{"compound": "NaLi3Sn3O8", "space_group": "R-3m", "system": "temperature: 300, mass of: Na, mass: 6.9", "method": "Boltzmann equation in PET-MAD, on a structure that the potential relaxed and DFT didn't, with Na's mass set to 6.9", "wave-like tunneling fraction of κL at 300 K from the Boltzmann transport equation with a machine learning potential and one element's atomic mass altered [%]": 18.29, "four-phonon scattering fraction for heat-carrying phonons at 300 K (BTE, MLIP, one element's mass changed) [%]": 11.4, "phonon mean free path at 50% cumulative lattice thermal conductivity at 300 K (BTE, machine-learning potential, one element's mass changed) [nm]": 11.6, "κ_lat(300 K) along the a axis from the BTE with MLIP force constants and mass substitution on one element [W/mK]": 2.98, "κph,b (300 K, BTE with an ML potential, modified mass for one atomic species) [W/mK]": 2.98, "lattice thermal conductivity along the c axis at 300 K (BTE, machine-learning potential) with the atomic mass of one element changed [W/mK]": 2.31}